Computed values

Crystal & Symmetry & System & Theory & Remark & Result & experiment \\
\hline
Cu$_{2}$ZnSnS$_{4}$ & P$\bar{4}$2c & - & mBEEF & doubtful: it includes the strain energy of another functional's geometry & relative energy vs. the I$\bar{4}$ polymorph 1.88 meV atom⁻¹ & - \\
NbTi3Sb2P2 & P3m1 & - & DFT-r2SCAN & - & min. optical phonon freq. at Γ (imag. as negative) 97.69 cm⁻¹ & - \\
LiInO$_{2}$ & I$\bar{4}$2d & - & BLYP & - & average electronic part of the relative permittivity 3.901; isotropically averaged refractive index n(λ → ∞) 1.975; extraordinary minus ordinary refractive index 0.045 & - \\
BaGeS$_{2}$ & Pm & - & DFT-PBEsol & - & calculated smallest valence-to-conduction band gap at the same k-point 1.027 eV & - \\
TaTi$_{3}$C$_{2}$N$_{2}$ & P$\bar{6}$m2 & - & DFT-r2SCAN & - & calculated band-gap energy 0.00 eV & - \\
anatase TiO$_{2}$ & I4$_{1}$/amd & +0.75% [100] uniaxial strain & DFT-r2SCAN & - & min. optical phonon freq. at Γ (imag. as negative) 125.7 cm⁻¹; average electronic part of the relative permittivity 6.020; isotropically averaged refractive index n(λ → ∞) 2.454 & unstrained TiO2 (anatase, I41/amd): electronic permittivity 6.25 (single crystal, from square of refractive index), refractive index 2.56 (single crystal, at 589 nm, natural mineral) \\
MnTe & F-43m & - & DFT-HSE06 & - & magnetic moment per atom 2.50 μ_B/atom & - \\
Au$_{5}$Ag & Cmmm & +1% [010] uniaxial strain & EAM (force field) & - & atomic volume 16.9 A^3/atom & - \\